compound, space group, method, remark, mean atomic volume [Å³ per atom]
AgTa₂W₂, I4/mmm, vdW-DF2, doubtful: it relaxed to a cell whose proportions differ from the given one's by over 8%, 18.7